Simulation summary

The (11-20) surface of ZrRuN2 in R-3m (8.2 Å film) was studied in rev-vdW-DF2 (remark: doubtful: it includes the strain energy of another functional's geometry), where its specific surface energy equals 3.2 J m⁻².
Within PBE, the (11-20) surface plane of rhombohedral Pb5S3SeTe in R3m, #160 (t_film = 4.3 Å) (remark: doubtful: it includes the strain energy of another functional's geometry) is found to have a specific surface energy of 0.2 J m⁻².
Within EAM (force field), the (110) surface plane of tetragonal Ti-Mo-Fe compound TiMoFe2 in P4/mmm, #123 (t_film = 4.2 Å) is found to have a specific surface energy of 2.0 J m⁻².
The (100) surface plane of orthorhombic ZrTiPt2Si2 (zirconium titanium platinum silicide) in Pmn21, #31 (t_film = 3.8 Å) was studied in PBEsol, where its specific surface energy equals 2.3 J m⁻².
Within AM05, the (110) surface of TaMo2 in Fmmm (6.6 Å film) (remark: doubtful: it includes the strain energy of another functional's geometry) is found to have a specific surface energy of 3.6 J m⁻².
Measurements on the (110) surface of InP (F-43m) find a surface energy of 0.86 J/m² ((110) face, fracture surface energy). Within PBE, the (110) surface plane of indium phosphide (InP) (t_film = 16.8 Å) is found to have a specific surface energy of 0.6 J m⁻².
The (010) surface of marcasite-type OsP2 in Pnnm (17.7 Å film) was studied in PBEsol, where its specific surface energy equals 2.2 J m⁻².
Within PBE, the (100) surface of epsilon-Cu3Sb in Pmmn (4.3 Å film) is found to have a specific surface energy of 0.8 J m⁻².